DFT results

Q: What does r2SCAN meta-GGA give for AlSb (F-43m) with a substitutional tellurium concentration of 1.1×10²¹ cm⁻³ (6.25% of the antimony sublattice) (periodic array of neutral dopants, at the undoped r2SCAN+rVV10 lattice, no spin-orbit coupling) (remark: the same calculation in HSE06 missed its lab check)?
A: The calculated electron-induced band gap change in the pristine host (jellium model, equal carrier density) is -0.016 eV.